Crystal  System  Functional  Remark  Result
CH<sub>3</sub>OH* decomposition to CH<sub>3</sub>O* and H* on the (10-15) face of ruthenium carrying 1.8 acetylacetonate groups per square nanometer  1.69 nm² cell, acac: acetylacetonate  optB88-vdW//rev-vdW-DF2  not checked against measurements  surface reaction energy ΔE, each adsorbate in its own cell -0.56 eV
amorphous SiOCN with 11% H (modelled as Si40O40N18C10H14)  reaction Si-O + HBr → Si-Br + H-O of one molecule with one Si-O bond, lowest found in a search over such bonds  r²SCAN on r²SCAN+rVV10 geometries  the same calculation in r2SCAN+rVV10 missed its lab check on reaction energies; the glass is a bond-switching model  energy of the product minus that of the free molecule plus the empty glass -0.05 eV
SiCl<sub>4</sub>* dissociation to SiCl<sub>3</sub>* + Cl* at the (111) surface of nickel  -  rev-vdW-DF2  not checked against measurements  surface reaction energy ΔE, each adsorbate in its own cell -1.59 eV
non-crystalline silicon oxycarbide containing 9 atom % C but no H (simulation cell Si<sub>42</sub>C<sub>10</sub>O<sub>64</sub>)  reaction Si-O + HBr → Si-Br + H-O of one molecule with one Si-O bond, at one 1.67 Å bond picked for a low product, with the attacked Si bonded to 4 O, and the leaving O to 2 Si at an angle of 133° to the bond  r²SCAN on r²SCAN+rVV10 geometries  the same calculation in r2SCAN+rVV10 missed its lab check on reaction energies; the glass is a bond-switching model  energy of the product minus that of the free molecule plus the empty glass -0.78 eV
OH-terminated amorphous SiO<sub>2</sub> (4.1 OH nm⁻²)  reaction O-H* + O-SnMe(NMe2)2* → (O)2SnMe(NMe2)* + HNMe2 (later ligand exchange; following O-H* + SnMe(NMe2)3 → O-SnMe(NMe2)2* + HNMe2; the grafted Sn is bonded to one O of the surface), 1.45 nm² cell  HSE06-D3(BJ)//r²SCAN+rVV10 with a CCSD(T) cluster correction  not checked against measurements; one patch of a glass that a learned potential made  ΔE<sub>rxn</sub> (to separated products) 0.61 eV; reaction energy to the adsorbed products, before desorption -0.41 eV; E<sub>des</sub> of the gas-phase product 1.02 eV
Si(110) slab with the remaining surface sites capped by H atoms  reaction GeCl3* + H* → GeCl2* + HCl(g) (elimination from an adsorbed fragment; the group's Cl leaves with the other site's H, and its Ge atom bonds to that site) at two bonded surface atoms (Ge-GeCl3 and Ge-H), 1.25 nm² cell  HSE06-D3(BJ)//r²SCAN+rVV10 with a ωB97M-V cluster correction  not checked against measurements  ΔE<sub>rxn</sub> (to separated products) 2.24 eV; reaction energy to the adsorbed products, before desorption 2.01 eV; E<sub>des</sub> of the gas-phase product 0.23 eV
the reaction ZrCpCl3* → ZrCl3* + (Cp)* on Si-terminated ZrSi2(021) (axes c < a < b)  -  RPBE//rev-vdW-DF2  this method puts whole depositions too far uphill  surface reaction energy ΔE, each adsorbate in its own cell 0.25 eV
the reaction Al(CH3CH(CH2)CH3)(Cp)* → Al(Cp)* + CH3CH(CH2)CH3* on Al-terminated D023-ZrAl3(110)  -  RPBE//rev-vdW-DF2  this method puts whole depositions too far uphill  surface reaction energy ΔE, each adsorbate in its own cell -0.41 eV
reaction Ni(CH2CHCH2)(Cp)* → Ni(CH2CHCH)(Cp)* + H* on Al-terminated NiAl(100)  -  r²SCAN+rVV10//rev-vdW-DF2  this method puts whole depositions too far uphill  surface reaction energy ΔE, each adsorbate in its own cell -0.42 eV
Rh(100): cyclo[CCH(O)CH<sub>2</sub>CH<sub>2</sub>CHCHCH<sub>2</sub>CH<sub>2</sub>]* → cyclo[CCH(O)CH<sub>2</sub>CH<sub>2</sub>CCHCH<sub>2</sub>CH<sub>2</sub>]* + H*  -  RPBE//rev-vdW-DF2  not checked against measurements  surface reaction energy ΔE, each adsorbate in its own cell -0.13 eV
bare Ge(111), with adatoms and rest atoms (2×2)  etch step ClF3(g) → ClF (near the surface, with no covalent bond to it) + 2 F (each on 1 Ge) (ClF3 breaking its Cl-F bond), 1.66 nm² cell  rev-vdW-DF2//r²SCAN+rVV10  not checked against measurements  energy of reaction (infinitely separated reactants to product) -5.24 eV
reaction Ir(hfac)(CO)2* + O* → Ir(hfac)(CO)* + CO2* on Ir(100)  hfac: hexafluoroacetylacetonate  optB88-vdW//rev-vdW-DF2  this method puts whole depositions too far uphill; a bond is so stretched that an adsorbate may be little more than its pieces  surface reaction energy ΔE, each adsorbate in its own cell 0.17 eV